Q: What does DFT (r2SCAN) give for the (010) Y6C2NTe3 surface [#12] (thickness t = 16.9 Å)?
A: The average nearest-neighbor distance ⟨dNN⟩ is 2.594 Å, the film thickness (nucleus to nucleus) is 16.32 Å and the shortest interatomic distance d_min is 2.295 Å.

Q: What does DFT (r2SCAN) give for a (100) film of YLaMg (around 8 angstroms thick, outermost magnesium swapped out for indium)?
A: The electron work function is 3.31 eV.

Task: estimate the DFT (LDA) result for the (10-10) ScCaSe2 surface [#166] (thickness t = 6.8 Å).
Answer: average DOS within approximately ±0.2 eV of the Fermi level 0.769 states/eV per atom

Task: estimate the G0W0+BSE result for a sheet of ZnPSeS2 [#12] (1-layer slab).
Answer: lowest direct exciton binding energy 0.740 eV and lowest dipole-allowed exciton energy 3.707 eV